compound & symmetry & case & theory & remark & result \\
\hline
CrCd$_{12}$As$_{23}$ & P1 & - & r2SCAN+rVV10 & - & total magnetic moment per atom 0.00 μB/atom \\
K$_2$UTeO$_7$ & P2$_1$/c & - & r2SCAN+rVV10 & - & energy of the self-trapped electron level below the conduction band edge 1.58 eV; energy gain on self-trapping of an excess electron 0.80 eV \\
YZr$_4$N$_6$ & Cmcm & neutral V$_\text{N}$ & r2SCAN & - & vacancy-induced change in total magnetic moment 0.00 μ_B \\
Pd$_8$CuAu$_2$ & C2/m & - & r2SCAN & the magnetic order is undecided & site magnetic moment (max.) 0.27 μ_B; magnetic polarization J 0.13 T; magnitude of the spin polarisation P at the Fermi energy 39 %; energy of the lowest non-ferromagnetic order relative to the ferromagnetic state 3 meV per magnetic atom \\